First-principles data

With PBEsol, we obtain for GaLaSrO4 (I4mm) (-1.5% biaxial strain in the (110) plane) an electron band mass of 0.63 mₑ.
With PET-OMat-S (machine-learned potential), we obtain for 15R-SiC (R3m) (+0.75% biaxial strain in the (0001) plane) an E_strain of 2.059 meV atom⁻¹ and a direction-averaged in-plane stress σ_ip (positive for tension) of 4.144 GPa.
With vdW-DF-cx, we obtain for 1T-TiSe2 (+1% biaxial strain in the (0001) plane) (remark: without LO-TO splitting) a highest Γ-point phonon frequency of 287 cm^-1.
Calculations on PbAuYMg (F-43m) (+1% biaxial strain in the (001) plane) with PBE (remark: doubtful) yield an E_strain of -0.239 meV atom⁻¹.